The reaction NH3(g) → N(surface) + 3/2 H2(g) on initially bare Mo(100), after adsorbing 1.3 N per nm² (0.79 nm² cell) was studied in RPBE//r2SCAN+rVV10 (remark: r2SCAN+rVV10 missed its lab check; r2SCAN+rVV10's magnetism here may be an artefact), where its coverage-averaged reaction energy, 0 → this coverage equals -1.10 eV.
vacancy-compensated Mg-doped Pca2₁ HfO2, Mg on 3.12% of cation sites and vacancies on 1.56% of O sites ((001) epitaxial film, -3% biaxial strain, alloy modeled by one Hf31MgO63 SQS) was studied in DFT-LDA (remark: not checked against measurements), where its a equals 5.019 Å, its cell length b equals 4.826 Å and its c-axis length equals 5.118 Å.
An O atom (bonded to 1 In and 2 Ga; to 3 Ga without the defect; 2.89 Å from the defect) at an O vacancy holding one H (charge -1; as H on metal; the missing O was bonded to 1 In and 2 Ga; nearest metals Ga at 1.8 Å, Ga at 2.0 Å, Ga at 2.8 Å, In at 3.0 Å and Zn at 3.3 Å) in amorphous indium gallium zinc oxide with an atomic ratio of In:Ga:Zn = 1:3:2 was studied in HSE06 on r2SCAN geometries (remark: such values missed their lab check; a learned potential made the glass; metals trap two of the electrons, and in HSE06 such forms are almost never as stable as charge +1; includes a lasting rearrangement of the glass), where its ¹⁷O QCC (C_Q) equals 4.63 MHz.
The reaction N-H* + SiMe2(NMe2)2 → N-SiMe2(NMe2)* + HNMe2 (SiMe2(NMe2)2 = bis(dimethylamino)dimethylsilane) on a-Si3N4 slab terminated by NH2 (4.3 nm⁻²) and NH (4.3 nm⁻²) (1.16 nm² slab cell, gas phase at 10 Pa) was studied in transition-state theory on rev-vdW-DF2//r2SCAN+rVV10 (remark: this method missed its lab check on sticking probabilities; its edge-sharing tetrahedra may be unusually reactive; one patch of a glass that a learned potential made; the slab has a lower form), where its log10(r_net / s⁻¹) per site at 150 °C, competing reactions neglected equals -12.4, its log10(r_net / s⁻¹) per site at 250 °C, competing reactions neglected equals -10.6, its log10(r_net / s⁻¹) per site at 350 °C, competing reactions neglected equals -9.3 and its log10(r_net / s⁻¹) per site at 450 °C, competing reactions neglected equals -8.4.
The reaction Si-N + H2O → Si-OH + H-N of one molecule with one Si-N bond in amorphous silicon nitride with 20 at.% incorporated H (SiN:H, simulated as Si44N62H26) (for one 1.74 Å bond chosen for a low-energy transition state, attacked Si bonded to 4 N, leaving N bonded to 1 H and 2 Si at 115° and 124° to that bond) was studied in r2SCAN+rVV10 (remark: barely checked against measurements; the glass is a bond-switching model; probably about 0.2 eV too low, to judge by coupled cluster on molecules; the attacked bond doesn't fully break), where its ΔE‡ (relative to the separated gas molecule and glass) equals 0.12 eV.
Within harmonic transition-state theory on rev-vdW-DF2, SiI3CH3_ad → SiI2CH3_ad + I_ad on PtSi (011) (Si-terminated, axes b < a < c) (remark: this method missed its lab check on barriers) is found to have a log10 of the forward rate constant in s⁻¹ at 200 °C of 11.7, a log10 of the forward rate constant in s⁻¹ at 300 °C of 11.9, a log10 of the forward rate constant in s⁻¹ at 400 °C of 12.1, a log10 of the reverse rate constant in s⁻¹ at 300 °C, per site at unit coverages of -2.1 and a log10 of the probability of reaction per surface impingement from the gas at 300 °C of -0.2.
Within scalar-relativistic r2SCAN, a pair of neutral F and Ba atoms in vacuum (lowest electronic state found, interaction energy divided by the bare nuclear Coulomb repulsion) (remark: not checked against measurements) is found to have a V(r)/[Z₁Z₂e²/(4πε₀r)] at a separation of 1.8 Å of -0.00123.
Within HSE06 hybrid DFT, the calcium nickel arsenide Ca2Ni12As7 (P-6) (r2SCAN-optimized geometry) is found to have a ρ₀λ product along a (constant mean free path approximation) of 31.2 ×10⁻¹⁶ Ω m², a resistivity–mean free path product for transport along c, constant-λ approximation of 9.62 ×10⁻¹⁶ Ω m² and a ρ×λ figure of merit (constant mean free path, from the isotropic average of the conductivity tensor) of 17.9 ×10⁻¹⁶ Ω m².
vacancy-compensated La-doped Pca2₁ ZrO2, La on 6.25% of cation sites and vacancies on 1.56% of O sites ((111) epitaxial film, -2% biaxial strain, alloy modeled by one Zr30La2O63 SQS) was studied in r2SCAN+rVV10 (remark: not checked against measurements), where its a equals 5.254 Å, its cell length b equals 5.062 Å and its c-axis length equals 5.116 Å.
La_Mg in magnesium monoxide (chemical potentials referenced to the elemental phases) was studied in r2SCAN with HSE06 band edges (remark: not checked against measurements), where its formation energy with the Fermi level at midgap equals 2.20 eV and its favored charge state for the Fermi level at the gap center equals 1 e.
Within PBE0-D3(BJ), the gas-phase reaction Zr(MeCp)2Me(OMe) → Zr(MeCp)2(OMe) + Me is found to have a reactant Zr-C distance to the leaving group of 2.281 Å, a total Wiberg-Mayer bond order to the leaving ligand of 0.82, a relaxed force constant of the dissociating bond of 157 N/m, a Σq_Bader over the atoms of the leaving ligand, reactant state of -0.54 e and a non-ZPE-corrected dissociation energy to fragments in their unrelaxed geometries of 315 kJ/mol.
a pair of neutral Pd and Sn atoms in vacuum (putative electronic ground state) was studied in scalar-relativistic r2SCAN, where its E(next) − E(lowest) for the electron configurations found at R = 1 Å equals 0.57 eV, its E(next) − E(lowest) for the electron configurations found at R = 1.1 Å equals 0.39 eV, its E(next) − E(lowest) for the electron configurations found at R = 1.3 Å equals 0.35 eV, its E(next) − E(lowest) for the electron configurations found at R = 1.4 Å equals 0.23 eV, its E(next) − E(lowest) for the electron configurations found at R = 1.5 Å equals 0.20 eV and its E(next) − E(lowest) for the electron configurations found at R = 1.6 Å equals 0.13 eV.
Within HSE06-D3(BJ)//r2SCAN+rVV10, the reaction Ru(PhEt)(Et-chd) → Ru(PhEt)* + Et-chd (Ru(PhEt)(Et-chd) = (1-ethyl-1,4-cyclohexadiene)(ethylbenzene)ruthenium) at a full inhibitor layer of bis(dimethylamino)dimethylsilane (bound by SiMe2(NMe2)2 + H* → SiC4H12N* + C2H7N; 2.1 per nm²) on amorphous SiO2 with 4.1 OH per nm² (1.45 nm² cell) (remark: not checked against measurements; a spectator ligand has slipped on or left its metal; one patch of a glass that a learned potential made; other bonds change too; the slab has a lower form) is found to have a ΔE_rxn (separated reactants → separated products) of 2.32 eV.
silicon-doped ZrO2, monoclinic P21/c polymorph, 6.25% cation-site doping (polar-phase (001) in-plane lattice, ε∥ = -3%, this phase in its lowest-energy epitaxial orientation, single quasirandom Zr30Si2O64 supercell) was studied in r2SCAN+rVV10, where its crystal density equals 5.837 g/cm^3 and its effective polar optical phonon frequency equals 364 1/cm.
Within ωB97M-V//ωB97X-D3(BJ) (ωB97X-V for some structures), the gas-phase ligand exchange MoOCl4 + Zn(C2H5)2 → MoO(C2H5)Cl3 + Zn(C2H5)Cl is found to have a quantum tunnelling correction factor at 100 °C from the Eckart model for the highest transition state of 1, a quantum tunnelling correction factor at 200 °C from the Eckart model for the highest transition state of 1, a quantum tunnelling correction factor at 300 °C from the Eckart model for the highest transition state of 1 and a quantum tunnelling correction factor at 400 °C from the Eckart model for the highest transition state of 1.
Au on Si's site in 4H-SiC (P63mc) (on the hexagonal site of Si, net spin 2 μB at charge -1 and 1 μB at charge -2) was studied in HISS (remark: such barriers missed their lab check, and real ones can be far lower), where its Marcus barrier for conduction-band electron capture by the -1 charge state equals 0.77 eV.